Calculated properties

Task: estimate the r2SCAN+rVV10 result for polar o-Hf0.25Zr0.75O2 with 6.25% of the cations replaced by Sc and 1.56% of the O sites left vacant as compensation (stress-free, one Zr23Hf7Sc2O63 SQS, most favourable unconstrained ferroelectric reversal path identified in a cell of 32 f.u.).
Answer: cell volume per cation at the saddle point 33.65 Å^3 and theoretical band gap Eg (at the transition state) 4.28 eV

Q: What does RPBE ΔSCF on r2SCAN+rVV10 geometries give for a C atom (bonded to H and 2 C, and to Co of the surface; one of 3 alike) of intact adsorbed benzotriazole on clean Co(0001) (adsorption density 1.19 nm⁻²) (remark: its lab check passed, but had no case like this)?
A: The C 1s core-level binding energy (CLBE, Fermi-level reference, aligned to one measured peak) is 284.64 eV.

Q: What does r²SCAN give for Os at the Hf position (Os_Hf) in hafnium carbide (HfC) in Fm-3m (remark: not checked against measurements)?
A: The heat of solution of osmium (references: bulk Os and bulk Hf) is 4.53 eV.

Q: What does rev-vdW-DF2 give for the reaction H2* → 2 H* on Mo(110) precovered with 12.5 CO per nm² (1.12 nm² cell) (remark: this method missed its lab check on clean surfaces' barriers; getting through the layer probably has a higher barrier)?
A: The transition-state energy relative to the separately adsorbed products is 1.74 eV.

Task: estimate the r2SCAN on HSE06 geometries result for Nb on Hf's site next to interstitial O in monoclinic HfO2 in P21/c (charge -2, spin 1/2, about C1 symmetry, nucleus: O with 3 Hf at 2.14 to 2.21 Å and 1 Nb at 2.32 Å, 2.32 Å from the atom with the most spin).
Answer: ¹⁷O quadrupolar coupling constant CQ -0.71 MHz and Voronoi atomic spin population ρ 0.024 electrons

Q: What does ωB97M-V//ωB97X-D3(BJ) give for the gas-phase dissociation Mg(SiMe3)Cl⁺ → Mg(SiMe3)⁺ + Cl (remark: not checked against measurements)?
A: The reaction energy for dissociation at 0 K is 2.59 eV.

Task: estimate the PBE0-D3(BJ)/SMD//B3LYP-D4 with no outer waters result for the aqueous conversion of [Mg(C3H2O4)(OH)(H2O)3]⁻ (octahedral, singlet, ligand bound by 2 carboxyl O) to [Mg(C3H2O4)(OH)(H2O)4]⁻ (octahedral, singlet, ligand bound by 1 carboxyl O) (balanced by liquid water; ligand, in any protonation state: malonate) (remark: not checked against measurements).
Answer: standard ΔG at 25 °C 14.7 kJ/mol

Q: What does rev-vdW-DF2 give for the MoF6 adsorption complex on clean Pd(111) (undissociated, 0.95 molecules/nm²) (remark: the same calculation in r2SCAN+rVV10 missed its lab check)?
A: The electronic adsorption energy ΔE_ads, exothermic negative is -0.66 eV.

Q: What does r2SCAN+rVV10 give for the reaction Si-O + HCl → Si-Cl + H-O of one molecule with one Si-O bond in amorphous HfSiO4 (at one 1.61 Å bond picked for a low transition state, with the attacked Si bonded to 4 O, and the leaving O to 1 Si and 1 Hf at an angle of 109° to the bond) (remark: this method missed its lab check on reaction energies; a learned potential made the glass; other bonds change too; the search is unsure in glasses with a metal; the molecule splits at another bond first; the attacked bond doesn't fully break)?
A: The reaction energy ΔE referenced to the isolated molecule and the bare glass, negative if favorable is -0.01 eV.

Task: estimate the HSE06 result for Sn at the Zr position (Sn_Zr) in monoclinic ZrO2 in P21/c (spin magnetic moments of 1 and 0 μB in charge states -1 and -2, respectively) (remark: one charge is never the lowest (negative U); the host also self-traps holes; such barriers missed their lab check, and real ones can be far lower).
Answer: Eb,p (classical, CC diagram, q = -2 before capture) 2.33 eV and activation barrier for capture of a hole at charge -2, Marcus model 2.11 eV

Q: What does DD-PBE0 on HSE06 geometries give for B on Si's site next to interstitial Na in alpha-quartz SiO2 in P3221 (charge +1, spin 1/2, about C1 symmetry, nucleus: Si with 4 O at 1.61 to 1.62 Å, 3.82 Å from the atom with the most spin) (remark: not fully relaxed; the isotropic part lacks core polarization)?
A: The Fermi-contact hyperfine coupling a for silicon-29 is 0.79 MHz and the A_dip(²⁹Si) (A∥ = A_iso + 2A_dip) is -0.41 MHz.

Q: What does HSE06+D3(BJ)//r2SCAN+rVV10 give for Fe_4 cluster supported on a MoSe2 monolayer (lowest-energy structure found, unreacted with the surface) (remark: the same calculation in r2SCAN+rVV10 missed its lab check; rests on an intact structure that is metastable against reacting with the surface; the flat form isn't level)?
A: The cluster binding energy per atom vs. separated adatoms on the surface (positive = bound) is 0.75 eV, the cluster binding energy per atom with respect to atoms in vacuum (> 0 if bound) is 1.63 eV and the dissociation energy into adsorbed 2-atom and 2-atom clusters is 1.72 eV.

Q: What does harmonic transition-state theory on optB88-vdW//rev-vdW-DF2 give for surface Al(C2H5)3 splitting into Al(C2H5)2 and C2H5, all adsorbed, on Al/Ni-terminated NiAl(110) precovered with 1.2 iPr-amd per nm² (1.64 nm² cell, iPr-amd: N,N'-diisopropylacetamidinate) (remark: the same calculation in rev-vdW-DF2 missed its lab check on clean surfaces' barriers; the layer rearranges into a higher form than its reference, and a lower one may exist; an earlier saddle may be higher; may be too fast, as any rise to the separated fragments isn't counted)?
A: The log10 of the forward rate coefficient in s⁻¹ at 200 °C is 7.6, the log10 of the forward rate coefficient in s⁻¹ at 300 °C is 8.5 and the log10 of the forward rate coefficient in s⁻¹ at 400 °C is 9.1.

Q: What does LAK on r2SCAN geometries give for an O atom (bonded to 4 In; 2.75 Å from the defect) at an O vacancy holding one H (charge +1; as H on metal; the missing O was bonded to 3 In; nearest metals In at 2.1 Å, In at 2.2 Å, In at 2.3 Å, In at 3.1 Å and In at 3.2 Å) in In2O3 in the amorphous phase (remark: such values missed their lab check; a learned potential made the glass)?
A: The ¹⁷O quadrupole coupling C_Q (eQV_zz/h) is -2.02 MHz.

Task: estimate the HSE06 result for Ti at the Mg position (Ti_Mg) in magnesium oxide (MgO) (spin magnetic moments of 0 and 1 μB in charge states +2 and +1, respectively) (remark: such energies were too low in their lab check).
Answer: vertical optical emission energy, conduction band to defect, charge +2 before capture 2.16 eV, vertical photoionization energy for electron emission from charge state +1 4.76 eV, photon energy of vertical emission on hole capture at charge +1, if radiative 1.78 eV and vertical valence-band-to-defect transition energy, initial charge +2 4.38 eV

Q: What does HSE06 give for Sn at the P position (Sn_P) in gallium phosphide (GaP) (charge 0, spin 1/2, about C1 symmetry, nucleus: Ga with 3 P at 2.33 to 2.34 Å and 1 Sn at 2.66 Å, 2.66 Å from the atom with the most spin)?
A: The Voronoi atomic spin population ρ is 0.197 electrons, the site-projected net spin of s character (PAW sphere) is 0.010 electrons, the PAW-sphere p spin population of the atom is 0.144 electrons and the d contribution to the site's PAW-sphere spin magnetisation is 0.018 electrons.

Q: What does HSE06 on r2SCAN geometries give for an O atom (neighbours Ga at 1.84 Å (which has 3 O), Ga at 1.93 Å (5 O), In at 2.10 Å (6 O); 4.67 Å from the defect) at an O vacancy holding one H (charge 0; as H on metal; the missing O was bonded to 1 In and 2 Ga; nearest metals Ga at 1.8 Å, In at 2.2 Å, Ga at 2.3 Å, Ga at 3.3 Å and Ga at 3.7 Å) in amorphous In-Ga oxide (In:Ga = 1:2) (remark: not checked against measurements; a learned potential made the glass; this form is never the stable one in HSE06)?
A: The one-third of the trace of the ¹⁷O hyperfine tensor is -45.9 MHz, the smallest-magnitude principal value of the ¹⁷O hyperfine tensor is -31.3 MHz, the ¹⁷O hyperfine coupling Ayy (intermediate-magnitude principal value) is -31.5 MHz and the oxygen-17 principal hyperfine parameter A of largest magnitude is -74.8 MHz.

Q: What does r2SCAN+rVV10 give for a free-standing rutile (P42/mnm) TiO2(110) slab with 6 cation layers (1 Si (on Ti) per 38 Å² 2×1 cell, clean faces, dopants at the film centre) (remark: not checked against measurements)?
A: The effective coordination number averaged over Si sites is 5.7, the mean Si bond distance is 1.814 Å, the average Bader charge on the silicon atoms is 3.23 e and the bond-vector change averaged over bonds far from the dopants is 0.01 Å.

Q: What does r²SCAN give for a Zn atom (neighbours O at 1.92, 2.00, 2.01 and 2.02 Å; nearest metal Zn at 2.92 Å; 3.98 Å from the defect) at an O vacancy with one H 2.9 Å away (charge 0; as H on metal; the missing O was bonded to 3 In and 1 Ga; the metals nearest to the vacant site are In at 1.8 Å, In at 2.2 Å, Ga at 2.2 Å, In at 3.4 Å and In at 3.6 Å) in InGaZnO4 in the amorphous phase (remark: a learned potential made the glass; it may ionize in a larger cell; this form is never the stable one in HSE06)?
A: The spin-up minus spin-down s-electron count in the atomic PAW sphere is 0.004 electrons, the atomic p spin population (PAW sphere) is 0.002 electrons and the net spin of d character in the atom's projector augmented-wave sphere is 0.001 electrons.

Q: What does HSE06 give for the H–H complex (H_i–H_i) in θ-Al2O3 (charge +1, spin 1/2, about C1 symmetry, nucleus: O with 3 Al at 1.78 to 1.92 Å, 2.19 Å from the atom with the most spin) (remark: this charge is never the stable one)?
A: The smallest-magnitude principal value of the ¹⁷O hyperfine tensor is -31.5 MHz, the principal component of A(¹⁷O) with the second-largest magnitude is -31.7 MHz, the oxygen-17 hyperfine interaction tensor eigenvalue farthest from zero is -53.3 MHz and the core-polarization contribution to the ¹⁷O isotropic hyperfine coupling constant is 5.15 MHz.

Task: estimate the optB88-vdW//rev-vdW-DF2 result for SiH3 adsorbed on Rh(211) precovered with 5.6 Cl per nm² (1.07 nm² cell) (remark: the same calculation in rev-vdW-DF2 missed its lab check on clean surfaces; an adsorbed state may be short-lived; a bond is so stretched that an adsorbate may be little more than its pieces).
Answer: ΔE_ads relative to the clean surface (positive = weaker adsorption) 0.55 eV

Q: What does ωB97M-V/SMD//B3LYP-D4 with 12 explicit outer waters give for the aqueous equilibrium [Pb(C2H3O2)(H2O)3]⁺ + C2H3O2⁻ ⇌ [Pb(C2H3O2)2(H2O)] + 2 H2O (ligand, in any protonation state: acetate) (remark: this method missed its lab check; the method's mean absolute error on like measurements is 2.5 log units)?
A: The log10 of the association constant at 25 °C is 2.3 and the standard reaction free energy ΔG° at 25 °C is -13.2 kJ/mol.

Q: What does r²SCAN give for a free-standing 2.94 nm thick (11-20) film of tantalum nitride (TaN) in P-6m2 (20-atomic-layer-thick film) (remark: not checked against measurements; magnetic here, unlike the bulk, perhaps spuriously)?
A: The E − E_bulk per atom at 0 K is 0.154 eV per atom and the effective surface energy γ_eff at 0 K (excess energy per nominal area) is 3.37 J/m2.

Task: estimate the HSE06 on r2SCAN+rVV10 geometries result for La-Mo co-doped m-ZrO2 (P21/c), 6.25 cat% La and 3.12 cat% Mo (relaxed lattice parameters and positions (zero stress), one Zr29La2MoO64 SQS, no configurational averaging) (remark: not checked against measurements).
Answer: E − E_Pca2_1 -38.0 meV per formula unit